DFT results

r²SCAN+rVV10 run on Zn2SnSb2 (C2/m), (401) surface finished: work function = 4.79 eV
r²SCAN run on MnFe2Pd(1 1 2) (No. 71) finished: work function = 4.50 eV
r²SCAN run on Co3Ni4Cu(1 0 3) (No. 123) finished: work function = 4.82 eV
r²SCAN run on Hf2TaC2N (P63/mmc), (10-12) surface finished: work function = 3.52 eV
r²SCAN run on ThHf2Fe9(10-12) (No. 194) finished: work function = 3.81 eV
r²SCAN run on HfMnGe (Pnma), (013) surface finished: work function = 4.07 eV
r²SCAN run on Rh2WO6 (P42/mnm), (110) surface finished: work function = 5.88 eV
r²SCAN run on Co6AlSi(1 1 2) (No. 123) finished: work function = 4.93 eV
r²SCAN run on CaMn2Ge2H(1 1 2) (No. 123) finished: work function = 3.93 eV
r²SCAN run on V4N5(1 0 0) (No. 87) finished: work function = 4.50 eV
r²SCAN run on MnCoAl(0 2 1) (No. 63) finished: work function = 3.86 eV
r²SCAN run on YMn3B2 (P6/mmm), (20-21) surface finished: work function = 3.64 eV
r²SCAN run on Mn2Cu(1 0 5) (No. 139) finished: work function = 4.20 eV
PBEsol run on L21 Fe2CrGa(3 1 1) finished: work function = 4.12 eV
r²SCAN run on NaTi2Se3(0001) (No. 194) finished: work function = 1.43 eV
r²SCAN run on Mn3B4 (Immm), (141) surface finished: work function = 4.44 eV